Computed values

Crystal; Symmetry; Theory; Hole mass (at 12° from [1−10]) [m_e]; Hole mass (along [110]) [m_e]; Hole mass (at 10° from the normal to the ab plane) [m_e]
lead manganese tin chloride PbMnSn2Cl8; #2; r²SCAN+U+rVV10; 1.3; 1.6; 4.4